Computed values

interstitial H in amorphous In-Ga-Zn oxide (In:Ga:Zn = 1:3:6), 154-atom sample no. 4, Fermi level at the conduction band minimum, against ½H2 by HSE06 (relaxed in HSE06) (remark: a learned potential made the glass; not checked against measurements; includes a lasting rearrangement of the glass) → formation energy at the most stable site (charge -1, as a hydroxyl beside two trapped electrons) -1.06 eV
bare WC(0001), ending in W, etch step SF6(g) → 3 F (each on 1 W) + SF3 (near the surface, with no covalent bond to it), where the SF3 is held as a cation (SF6 breaking its S-F bond), periodic surface cell, 0.88 nm² in area by r2SCAN+rVV10 → F-S distance at the transition state (a bond that the reaction breaks) 1.68 Å, lower bound on the transition state's imaginary frequency 316 cm-1
Nd-substituted SrTiO3 perovskite (2 Nd replacing Sr, 1 Sr vacancy, 4-f.u. cell), most stable configuration found, cell and ions fully relaxed, Cm symmetry by r2SCAN+rVV10 (remark: not checked against measurements) → mean bond length of Nd 2.570 Å, shortest bond of Nd 2.420 Å, effective coordination number of Nd 9.9, largest displacement of Nd from its ideal site 0.07 Å, mean bond length of Sr 2.694 Å, shortest bond of Sr 2.500 Å
neutral Ar atom interacting with a neutral As atom in vacuum, zero of energy at infinitely separated atoms, lowest electronic state obtained by scalar-relativistic MP2 (remark: not checked against measurements) → interaction energy (0.9 Å apart) 162.2 eV, interaction energy (1 Å apart) 109.4 eV, interaction energy (1.1 Å apart) 73.48 eV, interaction energy (1.2 Å apart) 49.12 eV, interaction energy (1.3 Å apart) 32.89 eV, interaction energy (1.4 Å apart) 22.20 eV
vacuum-separated ZrO2 (-111) slab containing 5 cation layers and constructed from the monoclinic structure (space group P21/c), biaxially strained by +1.5%, no adsorbates by r2SCAN+rVV10 (remark: not checked against measurements) → mean bond length of O bound to 2 cations (at the surface) 1.99 Å, mean Bader charge of O bound to 2 cations (at the surface) -1.21 e, mean bond length of O bound to 3 cations (at the surface) 2.18 Å, mean Bader charge of O bound to 3 cations (at the surface) -1.34 e, mean bond length of O bound to 4 cations (at the surface) 2.22 Å, mean Bader charge of O bound to 4 cations (at the surface) -1.36 e
gas-phase dissociation Fe(C4H6)(CO)2⁻ → Fe(CO)2⁻ + 1,3-C4H6, ligand: butadiene by ωB97M-V//ωB97X-D3(BJ) (remark: not checked against measurements; a ground state's spin is unsure; spin-contaminated) → dissociation energy at 0 K 2.53 eV
clean GaN(0001)-2×2 with Ga adatoms, band of the Ga-O stretch of OH bonded to Ga (one mode per cell) at the reacting site after the step H2O(g) → OH* + H* (at an adatom and the nearest rest atom (bare Ga and bare Ga)), computational cell 1.0 nm² in area by rev-vdW-DF2 (remark: the product may have lower forms) → harmonic wavenumber 599 cm-1
Si(100)-(2×1), with one H on each dimer atom, etch step (*Si)2(*SiH)SiH + H(g) → (*Si)(*SiH)SiH2 + *Si (H• breaking the Si-Si back bond; doped with P; P in place of a subsurface Si, two bonds from the site), 1.18 nm² cell by HSE06-D3(BJ)//r2SCAN+rVV10 (remark: a state is metallic, and so sensitive to the k-mesh; its electronic state is in doubt; its k-points omit Γ, so the gap may be too wide) → theoretical gap of the thin slab with its surface states (before the step) 0.00 eV